Calculated properties

According to ωB97M-V//ωB97X-D3(BJ), gaseous Si(iPr)3 (name: triisopropylsilicon) has an adiabatic electron affinity of 1.15 eV.

At the transition-state theory on PBE0-D3(BJ) level, the gas-phase reaction GaMe2(NMe2) → GaHMe2 + MeN=CH2 (remark: not checked against measurements) shows a log10 of the high-pressure rate constant in s⁻¹ (200 °C) of -4.8, a log10 of the high-pressure rate constant in s⁻¹ (300 °C) of -1.6 and a log10 of the high-pressure rate constant in s⁻¹ (400 °C) of 0.7.

According to r²SCAN, an O atom (bonded to 2 In and 1 Zn; 3.14 Å from the defect) at an O vacancy (charge 0; the missing O was bonded to 3 In; nearest metals In at 1.6 Å, In at 2.0 Å, In at 2.3 Å, In at 3.6 Å and In at 3.6 Å) in amorphous oxide of In and Zn in the atomic ratio 2:1 (remark: not checked against measurements; a learned potential made the glass; it may ionize in a larger cell; with the core hole its sign may differ) has an initial-state O 1s binding-energy shift (relative to its element's mean in the defect-free film) of -0.44 eV and an initial-state O 1s binding-energy shift (relative to the same atom without the defect) of 0.01 eV.

At the ωB97M-V//ωB97X-D3(BJ) level, the gas-phase dissociation OsS2⁺ → OsS + S⁺ (remark: not checked against measurements) shows a dissociation energy at 0 K of 6.30 eV.

At the ωB97M-V//ωB97X-D3(BJ) level, the gas-phase dissociation ZrCp(OH)⁻ → Zr(OH)⁻ + Cp (remark: not checked against measurements; a ground state's spin is unsure) shows a dissociation energy at 0 K of 4.24 eV.

According to rev-vdW-DF2, SiH$_{2}$Cl$_{2}$ adsorbed on the NiSi (010) facet terminated by nickel and silicon (b axis shortest, c axis longest) has a shortest bond from adsorbate Si to surface Ni of 2.26 Å, a shortest bond from adsorbate H to surface Ni of 1.61 Å, a longest Cl-Si bond length within the adsorbate of 2.09 Å and a longest Si-H bond length within the adsorbate of 1.70 Å.

According to RPBE at r2SCAN's lattice, substitutional carbon on the oxygen site complexed with substitutional hafnium on the gallium site (CO–HfGa) in monoclinic Ga$_{2}$O$_{3}$ (charge -1, at a 6-fold site of Ga and a 4-fold site of O, C1 symmetry) has a mean distance from C to 2 Ga neighbours (for the defect's C) of 1.888 Å.

At the r2SCAN+rVV10 level, tricarbonyl(trimethylenemethane)ruthenium adsorbed on a full inhibitor layer of butylphosphonic acid (bound by BuPO3H2 + OH* → PC4H10O3* + H2O; 5.6 per nm²), less one molecule per cell, on Cu$_{2}$O(100) with 5.6 bridging OH/nm² (model of native copper oxide) (1.43 nm² cell) (remark: not checked against measurements; the reference layer relaxed to a lower form) shows a molecular adsorption energy (negative if bound) of -0.63 eV.

According to r2SCAN-D4//ωB97X-D3(BJ), the gas-phase electron-impact dissociative ionization e + HNCO → HNC⁺ + O + 2e (parent molecule: isocyanic acid) has a thermochemical threshold energy at 0 K of 18.00 eV.

At the scalar-relativistic LDA level, the Mo–Ta pair (neutral atoms, isolated) (lowest electronic state found, relative to the separate atoms) (remark: not checked against measurements; lacks spin-orbit coupling, which matters here) shows an interaction energy (1.1 Å apart) of 121.2 eV, an interaction energy (1.2 Å apart) of 70.07 eV, an interaction energy (1.3 Å apart) of 38.72 eV, an interaction energy (1.4 Å apart) of 19.43 eV, an interaction energy (1.5 Å apart) of 7.743 eV and an interaction energy (1.6 Å apart) of 0.928 eV.

According to HSE06-D3(BJ)//r2SCAN+rVV10, the reaction Hf(CO)* + 4 Cl* → Hf vacancy + HfCl4(CO)(g) at a top Hf atom (originally bonded to 4 O and 3 Cl) on chlorinated ($\bar{1}$11) facet of m-HfO$_{2}$ carrying 9.2 Cl per square nanometre (1.31 nm² cell) (remark: not checked against measurements; includes the strain of a crowded layer; may include a rearrangement of the surface) has a desorption energy of the etch product of 1.94 eV.

According to r²SCAN, a Zn atom (bonded to 6 O; to 5 O without the defect; 3.98 Å from the defect) at interstitial H (charge -1; as H on metal; nearest metals Zn at 1.7 Å, Zn at 1.8 Å, In at 2.2 Å, Zn at 2.5 Å and In at 3.2 Å) in amorphous InGaZnO$_{4}$ (remark: not checked against measurements; a learned potential made the glass; usually not the lowest form at this charge; without the cell's charged background, about 0.2 eV higher per unit of positive charge; with the core hole its sign may differ) has an initial-state Zn 1s binding-energy shift (relative to its element's mean in the defect-free film) of -0.18 eV and an initial-state Zn 1s binding-energy shift (relative to the same atom without the defect) of -0.27 eV.

At the B2GP-PLYP-D3(BJ)//ωB97X-D3(BJ) level, the gas-phase ion-pair formation e⁻ + ZnCp2 → ZnCp⁺ + Cp⁻ + e⁻ (remark: not checked against measurements) shows a thermochemical threshold energy at 0 K of 8.26 eV.

According to TASK on r2SCAN geometries, 4H-SiC (P63mc) with a substitutional Sb concentration of 1.3×10²¹/cm³ (2.78% of Si lattice sites) (periodic array of neutral dopants, site beside 4 C (quasi-cubic), at the undoped r2SCAN lattice, site symmetry 3m, no spin-orbit coupling) (remark: not checked against measurements; another form is close in energy, and other methods may prefer it) has a Fermi level above the conduction band edge (undoped host with as many electrons in rigid bands) of 0.431 eV and a density of states at the Fermi level (undoped host with as many electrons in rigid bands) of 7.2e+21 per eV per cm³.

At the rev-vdW-DF2 level, CHCCCH$_{2}$CHC_ads on rhodium (211) (remark: this method missed its lab check) shows a formation energy (against CH4(g) and H2(g)) of 5.40 eV.

According to rev-vdW-DF2//r2SCAN+rVV10, the reaction C2H5* → C2H5(g) (desorption of a radical) at a surface Ga atom on otherwise H-covered GaN(0001) (H on three top atoms in four, a neighbouring Ga bears H, 1.05 nm² cell) (remark: not checked against measurements) has a desorption energy of 3.18 eV.

According to LDA, TiO$_{2}$ in the rutile structure with Zr occupying 1 of the Ti sites in 8 formula units ((101) film clamped to the lattice of RuO2, space group P1, the ideal rutile cell's axes, single domain at 0 K and fixed strain) (remark: the same calculation in r2SCAN+rVV10 missed its lab check; a very soft mode makes the permittivity uncertain normal to the film; functionals disagree on whether it's polar; for one orientation of the dopants; the cell is polar, so this may be a frozen ferroelectric's response; undoped rutile TiO2 comes out much too soft) has a mean static permittivity of 230, a static permittivity normal to the film of 356, a static permittivity along a of 290, a static permittivity along b of 167 and a static permittivity along c of 233.

According to LAK + Boltzmann transport, P21/m AuAl(010) with one adsorbed Cl atom per cell (160 Å² surface cell, cell with β = 92°) (remark: the same calculation in r2SCAN missed its lab check on pure metals; a wider cell would probably scatter more) has a diffuseness 1 - p of electron scattering (share of drift momentum lost, 0 if specular) of 0.300, an added resistivity times thickness per surface of a thick film (averaged over current directions) of 6.12 μΩ cm nm, an added resistivity times thickness per surface of a thick film (current along [100]) of 8.56 μΩ cm nm, an added resistivity times thickness per surface of a thick film (current perpendicular to [100]) of 3.70 μΩ cm nm, a diffuse-scattering cross-section per defect of 10.6 Å² and a rise in resistivity times thickness over the clean surface's, scaled to one defect per nm² of 2.16 μΩ cm nm.

According to r²SCAN, the recoil ejection of F from the surface of fluorinated α-Al2O3(0001), with 15.3 bridging F per nm² (kick along the outward normal to the F atom, which has 2 F-Al bonds to the surface and is outermost, 1.37 nm² cell at 0 K) (remark: on a coarse k-mesh that may miss the band edges) has a calculated band gap of the slab (before the kick) of 7.76 eV.

According to transition-state theory on optB88-vdW//r2SCAN+rVV10, PCl3 adsorbed on dehydrated surface of amorphous SiO$_{2}$ bearing strained, exposed Si centers and 1.4 free OH groups per square nanometer (1.45 nm² cell) (remark: not checked against measurements; one patch of a glass that a learned potential made; the slab has a lower form) has a Arrhenius activation energy of molecular desorption (250 °C) of 0.65 eV, a log10 of the rate constant of molecular desorption in s⁻¹ (150 °C) of 8.3, a log10 of the rate constant of molecular desorption in s⁻¹ (250 °C) of 9.8, a log10 of the rate constant of molecular desorption in s⁻¹ (350 °C) of 10.8 and a log10 of the rate constant of molecular desorption in s⁻¹ (450 °C) of 11.5.

At the RPBE//r2SCAN+rVV10 level, the ligand transfer F* + AlH(CH3)2 → H* + AlF(CH3)2, which hands H to a top Zr atom (originally bonded to 6 F) on (100) face of β-ZrF$_{4}$ (1.54 nm² cell) (remark: not checked against measurements) shows an adsorption energy before reaction (negative if bound) of -0.59 eV, a reaction energy (from the separated reactants to the separated products) of 0.59 eV, a reaction energy (from the separated reactants to the adsorbed products, before desorption) of -0.30 eV and a desorption energy of the gaseous product of 0.88 eV.

According to r²SCAN, an O atom (bonded to 2 In and 1 Ga; 3.77 Å from the defect) at interstitial H (charge -1; as H on metal; nearest metals In at 1.8 Å, Ga at 1.8 Å, In at 3.1 Å, Ga at 3.1 Å and In at 3.4 Å) in amorphous 3:1:1 indium-gallium-zinc oxide (remark: not checked against measurements; a learned potential made the glass; usually not the lowest form at this charge; without the cell's charged background, about 0.2 eV higher per unit of positive charge; with the core hole its sign may differ) has an initial-state O 1s binding-energy shift (relative to its element's mean in the defect-free film) of -0.79 eV and an initial-state O 1s binding-energy shift (relative to the same atom without the defect) of -0.58 eV.

According to r2SCAN+rVV10//rev-vdW-DF2, the cleavage of the acetylacetonate ligand from adsorbed Al(C$_{2}$H$_{5}$)(acac) on Al/Ir-terminated IrAl(110) (both fragments remaining adsorbed) (acac: acetylacetonate) (remark: the same calculation in rev-vdW-DF2 missed its lab check; the saddle has no imaginary mode on a rigid slab; the surface itself rearranges; a much lower path may exist) has an activation barrier from the adsorbed reactant of 1.57 eV.

According to RPBE//rev-vdW-DF2, ScF$_{3}$ (space group R$\bar{3}$c) (remark: not checked against measurements; has imaginary modes) has a formation energy of -3.87 eV per atom. In the lab, ScF3 (Pm-3m) shows a formation enthalpy of -1629.2 kJ/mol (298 K).

According to r2SCAN with HSE06 band edges + a hydrogenic model with r2SCAN's band mass, the sodium interstitial (Na$_{\mathrm{i}}$) in 4H-SiC (space group P6$_{3}$mc) (in the growth that favours it most, with chemical potentials relative to the elements of 0 eV for Na) (remark: a lower state may be missing; not checked against measurements) has a formation energy with Fermi level at valence band top (charge 0) of 7.00 eV.

At the RPBE + harmonic transition-state theory on rescaled r2SCAN geometries and vibrations level, boron hopping between interstitial positions in TiSi (space group Pnma) (in the fastest direction, along [010], under 1 bar each of B2H6 and H2, as if the solution stayed dilute and no compound formed) (remark: not checked against measurements; beyond the dilute limit, so only a formal value) shows a log10 of the permeability in atoms/(m s) (800 °C) of 13.4.

According to PBEsol at r2SCAN's lattice, Mg on Si's site next to a vacancy of N in beta-Si3N4 (space group P63/m) (charge +1, Cs symmetry, local vibrational mode: the 2nd highest of 2, mostly of atoms other than the defect's Mg) (remark: may lie within the host's longitudinal optical band) has a harmonic wavenumber of 1167 cm-1.

According to RPBE//rev-vdW-DF2, Al(CH3CH(CH2)CH3)(Me-amd) adsorbed on Al/Rh-terminated RhAl(110) (Me-amd: N,N'-dimethylacetamidinate) (remark: the same calculation in rev-vdW-DF2 missed its lab check) has a formation energy (against Al(s), CH4(g), NH3(g) and H2(g)) of 7.00 eV.

According to HISS + transition-state theory with a kT/h prefactor, dangling bond on a germanium atom with two Ge and one O nearest neighbors, in the vicinity of the Al$_{2}$O$_{3}$/Ge(001) interface (0.3 Å into the Ge from interface 2, the lower (001) face of Ge against Al2O3, total charge 0, reaction: Ge• + HF → Ge-F + H) (remark: one path at one site in one model; the released atom ends up bonded, not free; not checked against measurements) has a log10 of the zero-point-corrected reverse rate per second (at 125 °C) of 10.6 and a log10 of the zero-point-corrected reverse rate per second (at 400 °C) of 11.8.

According to ωB97M-V/SMD//B3LYP-D4, hydrolysis of the Si–N bond in the silicon nitride cluster model Si(NHSiH$_{3}$)(OH)$_{2}$-NHSiH$_{3}$ by water in aqueous solution (3 further explicit waters, in pure water, associative path) (remark: this method missed its lab check) has a Gibbs energy of the reactant complex relative to the separated reactants (25 °C) of 12.9 kJ/mol, a Gibbs energy of the first transition state relative to the separated reactants (Si-O forms and 2 H transfers, 25 °C) of 93.8 kJ/mol, a Gibbs energy of the first intermediate relative to the separated reactants (adduct, 25 °C) of 92.9 kJ/mol, a Gibbs energy of the second transition state relative to the separated reactants (H transfer, 25 °C) of 93.7 kJ/mol, a Gibbs energy of the second intermediate relative to the separated reactants (adduct, 25 °C) of 24.5 kJ/mol and a Gibbs energy of the product complex relative to the separated reactants (25 °C) of -12.8 kJ/mol.

According to harmonic transition-state theory on rev-vdW-DF2, the reaction Ir(MeCp)(chd)* → Ir(cyclo[CH2CHCHCHCHCH])(MeCp)* + H* on Ir(211) (chd: 1,3-cyclohexadiene) (remark: this method missed its lab check on barriers; DFT didn't follow the whole path) has a log10 of the forward rate constant in s⁻¹ (200 °C) of 2.5, a log10 of the forward rate constant in s⁻¹ (300 °C) of 4.3, a log10 of the forward rate constant in s⁻¹ (400 °C) of 5.5 and a log10 of the reaction probability per collision from the gas (300 °C) of 0.0.

According to HSE06 (relaxed in HSE06), interstitial H in amorphous In-Zn oxide (In:Zn = 5:1) (174-atom sample no. 2, Fermi level at the conduction band minimum, against ½H2) (remark: a learned potential made the glass; the activation energy is too high, to judge by measurements) has a lowest formation energy plus long-range migration barrier (charge +1) of -0.41 eV.